Q: What does PBEsol give for the Mo2W (0001) surface (P-3m1, #164) (10.9 Å film)?
A: The density of states within about 0.2 eV of the Fermi level is 0.671 states/eV per atom.

Task: estimate the LDA result for a (100) film of NaHS (about 11 Å thick (on the ordered crystal's own axes)).
Answer: ionization energy 5.17 eV

Task: estimate the MACE-MPA-0 (machine-learned potential) result for Sn3Si2GeO12 (P1).
Answer: formation energy -2.02 eV per atom

Task: estimate the PBEsol result for Au.
Answer: lattice constant a 4.081 Å, density 19.24 g/cm³, mean distance to the nearest neighbour 2.886 Å and mean distance from Au to its 12 nearest neighbours 2.886 Å
Measurements on it find a = 4.07 Å (fcc, 298 K) and a density of 19.3 g/cm³ (native gold).